Simulation summary

revPBE+D3(BJ)-ATM run on ScAsO4 (space group I-4) finished: lowest zone-centre optic mode frequency (negative when imaginary) = 89.61 cm⁻¹
PET-MAD-S 1.6 (machine-learned potential) run on Na2SrSiS4 (space group I-42m) finished: lowest zone-centre optic mode frequency (negative when imaginary) = 59.26 cm⁻¹
PET-OMat-S (machine-learned potential) run on AuCu2In3 (space group P-3m1) finished: lowest zone-centre optic mode frequency (negative when imaginary) = 32.73 cm⁻¹
GFN1-xTB (tight binding) run on hcp Ag (space group P63/mmc) finished: lowest zone-centre optic mode frequency (negative when imaginary) = 65.92 cm⁻¹
MACE-MPA-0 (machine-learned potential) run on NaTiO2 (space group R-3m), same cell size and shape as NaScO2 finished: lowest zone-centre optic mode frequency (negative when imaginary) = 131.5 cm⁻¹
PET-MAD-S 1.6 (machine-learned potential) run on Sr3Te2O9 (space group R-3c) finished: lowest zone-centre optic mode frequency (negative when imaginary) = -96.08 cm⁻¹
MACE-MPA-0 (machine-learned potential) run on BaCaNb2O6 (space group P4mm) finished: lowest zone-centre optic mode frequency (negative when imaginary) = 99.15 cm⁻¹
DFT (r2SCAN) run on WSSe, sheet finished: lowest zone-centre optic mode frequency (negative when imaginary) = 203.1 cm⁻¹
PET-OMat-S (machine-learned potential) run on SnSi7 (space group Amm2) finished: lowest zone-centre optic mode frequency (negative when imaginary) = 59.11 cm⁻¹
DFT (PBE) run on wurtzite InSb, +3.6% biaxial (11-20) strain at constant perpendicular cell length finished: lowest zone-centre optic mode frequency (negative when imaginary) = 34.24 cm⁻¹
WC run on cubic Ag2O (space group Pn-3m) finished: lowest zone-centre optic mode frequency (negative when imaginary) = 44.71 cm⁻¹
DFT (PBEsol) run on MgZnO2 (space group P4/mmm), uniaxially strained by -1.5% along [100] finished: lowest zone-centre optic mode frequency (negative when imaginary) = 183.8 cm⁻¹, mean electronic dielectric constant ε∞ = 4.255
rVV10 run on GeSb2S2Te2 (space group R3m), under biaxial strain of +2% in the (0001) plane finished: lowest zone-centre optic mode frequency (negative when imaginary) = 34.73 cm⁻¹
MACE-MPA-0 (machine-learned potential) run on LiO4Cl (space group Cmcm) finished: lowest zone-centre optic mode frequency (negative when imaginary) = -42.63 cm⁻¹
DFT (PBEsol) run on SnSiGe2 (space group I-42d) finished: lowest zone-centre optic mode frequency (negative when imaginary) = 61.69 cm⁻¹
PET-OMat-S (machine-learned potential) run on Ca4Ga2Mn2O11 (space group P4/mmm) (remark: not the ground state) finished: lowest zone-centre optic mode frequency (negative when imaginary) = -214.2 cm⁻¹